Calculations on Pb2SnSe2Te [Immm] with DFT-r2SCAN (remark: doubtful: the gap is so narrow that the bands may be crossed or inverted) yield a theoretical electronic band gap of 0.1 eV.